Computed values

formula; case; functional; remark; ionization potential (IP) [eV]
GeBi2Te4; free-standing 2D crystal; PW91; doubtful; 4.7
In3TeSeS; sheet; HSE06@PBE; -; 6.2
Sb4Se5S; free-standing 2D crystal; DFT-r2SCAN; -; 5.9
BiSb3Te6; free-standing 2D crystal; PBE+D3(BJ); -; 5.1
Si3H; free-standing 2D crystal, +1% biaxial strain in its plane; BLYP; -; 4.6
antimony selenide; free-standing 2D crystal; LAK; -; 5.2
tungsten diselenide; free-standing 2D crystal, +1% biaxial strain in its plane; rSCAN; -; 5.4
gallium trichloride; free-standing 2D crystal; PW91; -; 7.8
GeBiInSe4; free-standing 2D crystal; DFT-PBE; -; 5.7
GeS; sheet, +0.75% uniaxial strain along a shortest lattice vector; PBE+D3; -; 5.1
W2Se3S; free-standing 2D crystal, +3% uniaxial strain along a shortest lattice vector; HSE06@PBE; -; 5.4
CuCl; sheet; DFT (LDA); -; 6.0
calcium chloride; free-standing 2D crystal, -1.2% biaxial strain in its plane; DFT-r2SCAN; -; 8.6
Re2HfMoS4Se4; sheet; DFT-PBE; doubtful; 5.1
tin monoxide; free-standing 2D crystal; DFT (LDA); doubtful: it relaxed to a cell whose proportions differ from the given one's by over 8%; 5.8
Sb3InSe2Te4; free-standing 2D crystal, -0.75% uniaxial strain in its plane, at right angles to a shortest lattice vector; DFT-PBE; doubtful; 4.9